When a Mo atom (bonded to 4 N) of intact adsorbed Mo(NtBu)2(NMe2)2 on amorphous SiO2 with a surface fluorine density of 4.1 nm⁻² (surface concentration Γ = 0.69 nm⁻²) is calculated with r2SCAN ΔSCF on r2SCAN+rVV10 geometries (remark: its lab check passed, but had no case like this; one small patch, and a learned potential made the glass; the surface is metastable, as it has a lower form; its calibration, in a metal, may not carry over; less sure for a transition metal in a compound), the Mo 3d5/2 core-level binding energy (CLBE, from the surface's pre-adsorption vacuum level, aligned to one measured peak) is 236.25 eV. We ran DD-PBE0 on HSE06 geometries on the N–Na complex (N_{O}–Na_{Mg}) in rock-salt magnesia (charge +3, spin 1/2, about C1 symmetry, nucleus: O with 1 N at 1.37 Å and 6 Mg at 2.18 to 2.47 Å, 1.37 Å from the atom with the most spin) and found that its a_iso(¹⁷O) is -19.5 MHz, its ¹⁷O dipolar hyperfine coupling T (A∥ = a_iso + 2T) is -28.4 MHz, its CQ(¹⁷O) is -12.9 MHz and its local spin population from Voronoi analysis is 0.145 electrons. We ran DD-r2SCAN on the Ca–Li complex (Ca_{Ga}–Li_{Ga}) in beta-gallia (C2/m, monoclinic) (most favourable atomic arrangement for each defect charge) (remark: not checked against measurements) and found that its relaxation volume of the defect with charge 0 is 13.2 Å3. We ran r2SCAN on an O atom (bonded to 1 In and 2 Ga; 2.88 Å from the defect) at an O vacancy (charge 0; the missing O was bonded to 2 In and 2 Ga; nearest metals In at 1.7 Å, Ga at 1.7 Å, In at 2.1 Å, Ga at 2.9 Å and Ga at 3.6 Å) in amorphous In-Ga mixed oxide with a molar In-to-Ga ratio of 2:1 (remark: not checked against measurements; a learned potential made the glass; includes a lasting rearrangement of the glass; with the core hole its sign may differ) and found that its O 1s BE shift (initial state only) vs. mean O BE of the defect-free film is -0.02 eV and its initial-state O 1s core-level shift (CLS) from the same atom's binding energy in the pristine structure is -0.18 eV.